Simulation summary

## TiNbCN (I-4m2, no. 119)
PET-OMAD-S (machine-learned potential) results
bulk elastic modulus: 267 GPa

## RuNiGeSi (P21)
SevenNet-l3i5 (machine-learned potential) results
bulk elastic modulus: 174 GPa

## Sc₃In₂N₅ (C2/m, no. 12)
PET-MAD-S 1.6 (machine-learned potential) results
bulk elastic modulus: 198 GPa

## Mg₂Ag₅ (C2/m, no. 12)
MACE-MPA-0 (machine-learned potential) results
bulk elastic modulus: 70 GPa